When CaZn₂P (space group #8) is calculated with PET-OMat-S (machine-learned potential) (remark: without LO-TO splitting), the ω_max(Γ) is 286 1/cm.
We ran HSE06 on ZrSc₇Sb₄ (space group #121) and found that its mean atomic volume is 23.1 Å³ per atom.